Si(110), with one F on each top Si atom, etch step (*Si)(*SiF)2SiF + H2O(g) → (*Si)(*SiF)SiF(OH) + *SiHF (H2O breaking the Si-Si chain bond), 1.25 nm² cell by r²SCAN+rVV10 -> Δμ<sub>⊥</sub> per cell (initial surface → TS, outward positive) 0.22 e Å, TS Hirshfeld charge (reacting O atom) -0.28 e, TS Hirshfeld charge (reacting H atom) 0.10 e, outward supercell dipole with surface-bound products minus that of the starting surface 0.18 e Å